DFT results

* SiC [P63mc], double Shockley stacking fault (6,2) on (0001), 4H polytype, Zhdanov numbers counted towards the Si face, under 3% tensile strain along the plane's normal, counting the work against that constant stress: PBEsol on r2SCAN geometries step in an electron's potential energy across the fault (going towards the cation face) -0.181 eV